First-principles data

ThScZn<sub>2</sub>Ga<sub>2</sub> (P-3m1, no. 164) by r²SCAN => ρλ along the worst axis 24.5 ×10⁻¹⁶ Ω m²
C<sub>12</sub>H<sub>10</sub>Br<sub>2</sub>N<sub>2</sub>Zn (P-1, no. 2) by r2SCAN+rVV10 => d<sub>NN</sub>(H–C) 1.08 Å, d<sub>NN</sub>(N–C) 1.29 Å, d<sub>NN</sub>(N–Zn) 2.04 Å, d<sub>NN</sub>(Zn–Br) 2.33 Å